DFT results

formula  symmetry  theory  remark  hole effective mass in the heaviest direction [mₑ]
CdInGaS4  R3m, #160  a calculation of effective masses (r2SCAN on HSE06+D3's structure, without spin-orbit coupling)  or more  50